First-principles data

With a calculation of effective masses (r²SCAN on HSE06's structure, without spin-orbit coupling), we obtain for CuAu-ordered InGaP₂ (P4̄m2, #115) an energy separation between the highest and second-highest valence bands at the VBM k-point of 0.00 eV.
Calculations on Cs1 Hg1 Pr1 Te3 (Cmcm, #63) with DFT-HSE06 (remark: 4f levels left out) yield a theoretical electronic band gap of 1.70 eV.
Experimentally, Al1 N1 (P63mc) has a thermal conductivity of 2.5 W/(cm K), or 250 W/(m K) (single crystal, 300 K, grown by sublimation) and a thermal conductivity of 170 W/(m K) (manufacturer's data). Calculations on Al1 N1 (F4̄3m, #216) with DFT-r2SCAN yield a lattice contribution to the thermal conductivity along a at 300 K (Boltzmann transport, r2SCAN functional) of 312.83 W/(m K), a κ_lat,b (300 K, BTE, r2SCAN) of 312.83 W/(m K), a lattice thermal conductivity along the c axis at 300 K (BTE, r2SCAN) of 312.83 W/(m K), a phonon mean free path at which the normalized cumulative κ_L reaches 0.5 (BTE with r2SCAN, T = 300 K) of 169.9 nm, an isotope-pure κ_ph at T = 300 K, averaged over directions (BTE, r2SCAN) of 313.16 W/(m K) and a four-phonon contribution to the total scattering rate of heat-carrying phonons at 300 K (BTE, r2SCAN) of 2.0 %.
Calculations on N1 Th4 (Pm3̄m, #221) with DFT-r2SCAN yield a bulk modulus B_0 of 83 GPa.